Computed values

At the r²SCAN level, La3Zn4Si4 (Immm) (remark: metallic, and in good metals electrons carry most of the heat) shows a Pugh ratio (K/G) of 1.41, a longitudinal acoustic velocity of 5.37 km/s, a transverse elastic wave velocity vt of 3.24 km/s, a Debye sound velocity vD of 3.59 km/s, a characteristic Debye temperature Θ of 390 K and a minimum phonon thermal conductivity of 0.88 W/(m K).

According to r²SCAN, MnNiPtZn (I-4m2) (remark: metallic, and in good metals electrons carry most of the heat) has a Pugh ratio (K/G) of 2.47, a longitudinal acoustic velocity of 4.75 km/s, a transverse elastic wave velocity vt of 2.44 km/s, a Debye sound velocity vD of 2.73 km/s, a characteristic Debye temperature Θ of 344 K and a minimum phonon thermal conductivity of 0.96 W/(m K).